Calculated properties

Fe2Co5Ni2Pd3 (C2/m) was studied in HSE06 (remark: doubtful: it includes the strain energy of another functional's geometry), where its E_mix (ref. Fe₂Co₅Ni₅ and Fe₂Co₅Pd₅, both C2/m) equals 13.30 meV per atom.